Computed values

tetragonal CSi$_{11}$ (space group P$\bar{4}$m2), neutral vacancy on the Si sublattice (site 5 of 6), Si-rich limit, 48-atom supercell
functional: optB86b-vdW
remark: doubtful: it includes the strain energy of another functional's geometry
formation energy: 3.00 eV

tetragonal Al$_3$FeIr$_4$ (space group P4/mmm), neutral vacancy on the Al sublattice (site 3 of 3), 32-atom cell, chemical potentials of the pure elements
functional: rVV10
remark: doubtful: it includes the strain energy of another functional's geometry
formation energy: 1.63 eV

monoclinic GaSn$_2$Zr$_5$ (space group C2/c), neutral Zr-on-Sn antisite, 32-atom cell, chemical potentials of the pure elements
functional: PET-OMat-S (machine-learned potential)
formation energy: 2.04 eV

tetragonal As$_4$La$_2$Pt$_3$Ru (space group P$\bar{4}$m2), neutral vacancy on the As sublattice (site 2 of 3), 30-atom cell, chemical potentials of the pure elements
functional: DFT-r2SCAN
formation energy: 0.71 eV

triclinic ordered In$_{0.5}$Ga$_{0.5}$As$_{0.375}$Sb$_{0.625}$ (space group P1), neutral Sb-on-Ga antisite (site 4 of 4), 32-atom cell, chemical potentials of the pure elements
functional: DFT-HSE06
remark: doubtful: it includes the strain energy of another functional's geometry
formation energy: 1.97 eV

hexagonal CaGa$_2$Rh$_3$ (space group P6/mmm), neutral vacancy on the Ga sublattice, 36-atom cell, chemical potentials of the pure elements
functional: DFT-PBEsol
formation energy: 3.14 eV

tetragonal AsSTh (space group P4/nmm), neutral vacancy on the S sublattice, 24-atom cell, chemical potentials of the pure elements
functional: DFT-PBEsol
formation energy: 4.57 eV

monoclinic AgNaRbSb (space group P2$_1$/m), neutral Rb interstitial, 32-atom cell, chemical potentials of the pure elements
functional: DFT-HSE06
remark: doubtful: it includes the strain energy of another functional's geometry
formation energy: 1.63 eV